With ωB97M-V//r2SCAN+rVV10, we obtain for the reaction CH3* + H* → CH4(g) (recombinative desorption) at two bonded surface atoms (Ga-CH3 and N-H) on otherwise bare GaN(11-20) (surface cell area 1.14 nm²) (remark: r2SCAN+rVV10 missed its lab check on barriers) an E_act of 2.28 eV and a reverse activation barrier measured from the adsorbed final state of 1.55 eV.